Calculations on Ba2ThC6 (space group C2/m) with r2SCAN+rVV10 yield a density ρ of 5.51 g/cm³, an E_hull (compound itself excluded from the hull) of 93 meV atom⁻¹, an atomisation energy per atom of 6.47 eV atom⁻¹ and a DOS(EF) of 0.21 per eV per atom.
Calculations on Ni3B (space group Pnma, #62) with r²SCAN yield a density ρ of 8.49 g/cm³, an E_hull (compound itself excluded from the hull) of -13 meV atom⁻¹, an atomisation energy per atom of 5.25 eV atom⁻¹ and a DOS(EF) of 0.65 per eV per atom. In experiments on it, the density is 8.17 g/cm³ (298 K).
With r2SCAN+rVV10, we obtain for BeIn2S4 (space group P21/m) a density ρ of 4.13 g/cm³, an E_hull (compound itself excluded from the hull) of 43 meV atom⁻¹ and an atomisation energy per atom of 3.93 eV atom⁻¹.
Calculations on AcPdP (space group P-6m2, #187) with r²SCAN yield a density ρ of 8.83 g/cm³, an E_hull (compound itself excluded from the hull) of 12 meV atom⁻¹, an atomisation energy per atom of 5.05 eV atom⁻¹ and a DOS(EF) of 0.24 per eV per atom.
With r²SCAN, we obtain for LiNbO3-type ZnSnO3 (space group R3c) a density ρ of 6.86 g/cm³, an E_hull (compound itself excluded from the hull) of 32 meV atom⁻¹ and an atomisation energy per atom of 4.39 eV atom⁻¹.
Calculations on Sr3Ca3(BO3)4 (space group R32) with r²SCAN yield a density ρ of 3.70 g/cm³, an E_hull (compound itself excluded from the hull) of 14 meV atom⁻¹ and an atomisation energy per atom of 6.31 eV atom⁻¹.
With r²SCAN, we obtain for KAg2Cu3S3 (space group Cmcm) a density ρ of 5.13 g/cm³, an E_hull (compound itself excluded from the hull) of 46 meV atom⁻¹ and an atomisation energy per atom of 3.42 eV atom⁻¹.
With r²SCAN, we obtain for olivine-type LiMgPO4 a density ρ of 3.01 g/cm³, an E_hull (compound itself excluded from the hull) of -19 meV atom⁻¹ and an atomisation energy per atom of 5.35 eV atom⁻¹.
With r²SCAN, we obtain for Nd3Lu4Mg13 (space group P4/mmm, #123) a density ρ of 4.70 g/cm³, an E_hull (compound itself excluded from the hull) of 7 meV atom⁻¹ and a DOS(EF) of 0.57 per eV per atom.
With r²SCAN, we obtain for CaPd6Cd (space group Pmma) a density ρ of 9.97 g/cm³, an E_hull (compound itself excluded from the hull) of 45 meV atom⁻¹, an atomisation energy per atom of 3.86 eV atom⁻¹ and a DOS(EF) of 0.89 per eV per atom.
With r²SCAN, we obtain for Ir7Al (space group P4/mmm, #123) a density ρ of 20.15 g/cm³, an atomisation energy per atom of 6.89 eV atom⁻¹ and a DOS(EF) of 0.649 per eV per atom.
Calculations on Sc3MgRu2 (space group P4/mmm, #123) with r²SCAN yield a density ρ of 5.29 g/cm³, an E_hull (compound itself excluded from the hull) of -21 meV atom⁻¹, an atomisation energy per atom of 4.89 eV atom⁻¹ and a DOS(EF) of 0.60 per eV per atom.
Calculations on BaPbTeO6 (space group P312, #149) with r2SCAN+rVV10 yield a density ρ of 6.39 g/cm³, an E_hull (compound itself excluded from the hull) of -20 meV atom⁻¹ and an atomisation energy per atom of 4.47 eV atom⁻¹.
With r²SCAN, we obtain for NpNi5 (space group P6/mmm, #191) a density ρ of 11.07 g/cm³, an E_hull (compound itself excluded from the hull) of -21 meV atom⁻¹, an atomisation energy per atom of 4.82 eV atom⁻¹ and a DOS(EF) of 0.86 per eV per atom.
With r2SCAN+rVV10, we obtain for Ra3BiBO3 (space group P6_3/mmc, #194) a density ρ of 7.31 g/cm³ and an atomisation energy per atom of 5.21 eV atom⁻¹.
With r²SCAN, we obtain for BaGeSi3O9 (space group Ama2, #40) a density ρ of 4.09 g/cm³, an E_hull (compound itself excluded from the hull) of 42 meV atom⁻¹ and an atomisation energy per atom of 6.08 eV atom⁻¹.
Calculations on Heusler ScCu2In (space group Fm-3m) with r²SCAN yield a density ρ of 7.40 g/cm³, an E_hull (compound itself excluded from the hull) of 10 meV atom⁻¹, an atomisation energy per atom of 3.91 eV atom⁻¹ and a DOS(EF) of 0.35 per eV per atom.
With PBE, we obtain for BaBeSi (space group P63/mmc) a density ρ of 4.00 g/cm³, an E_hull (compound itself excluded from the hull) of 134 meV atom⁻¹, an atomisation energy per atom of 3.56 eV atom⁻¹ and a DOS(EF) of 0.43 per eV per atom.
With HSE06, we obtain for CrGeTe2 (space group P4/mmm, #123) a density ρ of 6.37 g/cm³.
Calculations on NaLi4H5 (space group I4/m) with r²SCAN yield a density ρ of 1.00 g/cm³, an E_hull (compound itself excluded from the hull) of 35 meV atom⁻¹ and an atomisation energy per atom of 2.30 eV atom⁻¹.
Calculations on Tl3BS3 (space group R3m, #160) with r2SCAN+rVV10 yield a density ρ of 6.75 g/cm³, an E_hull (compound itself excluded from the hull) of 32 meV atom⁻¹ and an atomisation energy per atom of 3.71 eV atom⁻¹.
With r²SCAN, we obtain for Ra2SrTeO6 (space group Fm-3m, #225) a density ρ of 7.71 g/cm³, an E_hull (compound itself excluded from the hull) of -84 meV atom⁻¹ and an atomisation energy per atom of 4.92 eV atom⁻¹.
Calculations on CaLu2Cu3Si3 (space group P-6m2, #187) with r²SCAN yield a density ρ of 6.73 g/cm³, an E_hull (compound itself excluded from the hull) of 1 meV atom⁻¹, an atomisation energy per atom of 4.65 eV atom⁻¹ and a DOS(EF) of 0.31 per eV per atom.
Calculations on ordered AlSb0.5As0.5 (space group I-42d, #122) with r2SCAN+D4 yield a density ρ of 4.05 g/cm³ and an E_hull (compound itself excluded from the hull) of 20 meV atom⁻¹.